Simulation summary

We ran HSE06 on r2SCAN geometries on an O atom (bonded to 2 In and 1 Ga; 3.66 Å from the defect) at an O vacancy (charge 0; the missing O was bonded to 3 In; nearest metals In at 1.7 Å, In at 1.9 Å, In at 2.0 Å, Zn at 3.1 Å and Zn at 3.4 Å) in a-InGaZnO4 (low density, 4.75 g/cc) (remark: such values missed their lab check; a learned potential made the glass) and found that its ¹⁷O quadrupole coupling constant (C_Q) is -4.29 MHz.